compound & system & theory & remark & result \\
\hline
alpha-cristobalite SiO$_{2}$ (101) surface, single silanol coverage 4.9 /nm² & reaction O-SiMe3* + H2O → O-H* + SiMe3(OH) (inhibitor's displacement; following O-H* + SiMe3(NMe2) → O-SiMe3* + HNMe2; the grafted Si is bonded to one O of the surface), A = 1.63 nm² per surface cell & r2SCAN+rVV10 & - & length of the new H-O bond in the product 0.97 Å \\
disordered RuO$_{2}$ on Ru(0001) with an OH density of 3.8 nm⁻² (ruthenium native-oxide model) & reaction AcOH → OAc* + H* (by O-H scission; AcOH = acetic acid), A = 1.57 nm² per cell & r2SCAN+rVV10 & one patch of a glass that a learned potential made & length of the new H-O bond in the product 1.04 Å \\
OH-terminated amorphous Al$_{2}$O$_{3}$ (7.2 OH nm⁻²) & reaction imidazole → N2C3H3* + H* (by N-H scission), A = 1.11 nm² per cell & r2SCAN+rVV10 & one patch of a glass that a learned potential made; the product is barely a minimum; the slab has a lower form & length of the new H-O bond in the product 1.01 Å; length of the new N-Al bond in the product 2.11 Å \\
Mo(110), with half a layer of O in threefold hollows (2×1) & reaction BuSH → SBu* + H* (by S-H scission, with the H going to the surface's O; BuSH = butanethiol), 1.12 nm² cell & r2SCAN+rVV10 & - & length of the new H-O bond in the product 0.96 Å \\
OH-terminated amorphous TiO$_{2}$ (4.1 OH nm⁻²) & reaction O-H* + RuO4 → O-RuO3(OH)*, A = 1.46 nm² per cell & r2SCAN+rVV10 & one patch of a glass that a learned potential made & length of the new H-O bond in the product 0.97 Å; length of the new Ru-O bond in the product 1.91 Å \\
a-WO$_{3}$ with 4.1 OH/nm² (W native oxide model) & reaction Ru(PhEt)(Et-chd) → C16H21Ru* + H* (by C-H scission; Ru(PhEt)(Et-chd) = (1-ethyl-1,4-cyclohexadiene)(ethylbenzene)ruthenium), A = 1.46 nm² per cell & r2SCAN+rVV10 & one patch of a glass that a learned potential made; the path runs on past a lower product & length of the new H-O bond in the product 1.00 Å; length of the new C-W bond in the product 2.22 Å \\
OH-terminated amorphous Ta$_{2}$O$_{5}$ (4.7 OH nm⁻²) & reaction O-H* + MoOCl4 → O-MoCl4(OH)*, A = 1.27 nm² per cell & r2SCAN+rVV10 & one patch of a glass that a learned potential made; the slab has a lower form & length of the new H-O bond in the product 1.01 Å; length of the new Mo-O bond in the product 1.75 Å \\
TiN(111), with a full layer of O in the places of the next N, and H on one O in three & reaction O-H* + RuO4 → O* and (RuO4·H)*, 0.93 nm² cell & r2SCAN+rVV10 & - & length of the new H-O bond in the product 0.97 Å \\
amorphous HfO2 with 6.7 OH per nm² & reaction BuCCH → C6H9* + H* (by C-H scission; BuCCH = 1-hexyne), 1.19 nm² cell & r2SCAN+rVV10 & one patch of a glass that a learned potential made & length of the new H-O bond in the product 0.97 Å; length of the new C-Hf bond in the product 2.25 Å \\
amorphous Si3N4 with 4.3 NH2 and 4.3 NH per nm², carrying the product of RuO4 → RuO4* (with new covalent bonds) & reaction RuO2(μ-O)2* + H2 → (RuO2(μ-O)2·H2)* (with its H-H bond parted), A = 1.16 nm² per cell & r2SCAN+rVV10 & its edge-sharing tetrahedra may be unusually reactive; one patch of a glass that a learned potential made; the precursor's own reaction is doubtful; the slab has a lower form & length of the new H-O bond in the product (shorter of two) 0.96 Å; length of the new H-O bond in the product (longer of two) 0.99 Å \\
W(110) surface covered by half a monolayer of oxygen on triply coordinated sites in a (2×1) pattern & reaction BuSH → SBu* + H* (by S-H scission, with the H going to the surface's O; BuSH = butanethiol), A = 1.13 nm² per cell & r2SCAN+rVV10 & - & length of the new H-O bond in the product 0.97 Å \\
hydroxylated m-ZrO$_{2}$($\bar{1}$11), bridging OH coverage 4.5 nm⁻² & reaction C6H11* + H2 → C6H12 + H* at a full inhibitor layer of 3-hexyne (bound by hexyne + H* → C6H11*; 3.0 per nm²), A = 1.33 nm² per cell & r2SCAN+rVV10 & the reference surface relaxed to a lower form & length of the new H-O bond in the product 0.96 Å \\
amorphous MoO$_{3}$ with 4.1 OH/nm² (model of the native oxide on Mo) & reaction butanal → C4H7O* + H* (as an enolate), A = 1.46 nm² per cell & r2SCAN+rVV10 & one patch of a glass that a learned potential made & length of the new H-O bond in the product 0.98 Å; length of the new O-Mo bond in the product 1.89 Å \\
bare a-InGaZnO$_{4}$ & reaction H2S → SH* + H* (dissociative adsorption), in-plane supercell area of 1.16 nm² & r2SCAN+rVV10 & one patch of a glass that a learned potential made & length of the new H-O bond in the product 0.96 Å; length of the new S-Zn bond in the product 2.33 Å \\
Cu2O(100) with 5.6 bridging OH per nm² (a model of copper's native oxide), carrying the product of O-H* + Ru(PhEt)(Et-chd) → O-Ru(PhEt)(Et-chd·H)* & reaction Ru(PhEt)(Et-chd·H)* + H2 → RuH(PhEt)(Et-chd·H)* + H* (with that H on an atom that held the fragment), 1.43 nm² cell & r2SCAN+rVV10 & a product has no bond to the surface, and might desorb; other bonds change too & length of the new H-O bond in the product 0.98 Å; length of the new Ru-H bond in the product 1.60 Å \\